Computed values

anti-K2NiF4-type K₄OBr₂; hybrid DFT (HSE06); calculated minimum vertical gap between the valence and conduction bands 2.19 eV